Calculated properties

Within HSE06 hybrid DFT, Sn on Si's site next to a vacancy of O in alpha-quartz SiO2 (space group P3221) (net spin 1 μB at charge +1 and 0 μB at charge 0) (remark: one charge is never the lowest (negative U); one vibration describes it poorly; such values missed their lab check) is found to have a Huang Rhys factor (charge +1, from the geometry of charge 0) of 33, an effective phonon energy (charge +1, along the +1/0 configuration coordinate) of 54 meV, a Huang Rhys factor (charge 0, from the geometry of charge +1) of 56, an effective phonon energy (charge 0, along the +1/0 configuration coordinate) of 40 meV and an emission width at 0 K (electron capture at charge +1) of 0.48 eV.